According to HSE06 on r²SCAN geometries, an In atom (bonded to 6 O; 3.39 Å from the defect) at an O vacancy holding two H (charge +2; as one H on metal and a hydroxyl; the missing O was bonded to 1 In, 1 Ga and 2 Zn; nearest metals Ga at 1.9 Å, Zn at 2.1 Å, Zn at 2.5 Å, In at 2.6 Å and Ga at 3.5 Å) in InGaZnO4 (amorphous, quench rate = 3 K/ps) (remark: such values missed their lab check, which had only other elements; a learned potential made the glass; includes a lasting rearrangement of the glass) has a quadrupole coupling constant C_Q of ¹¹⁵In of 257 MHz.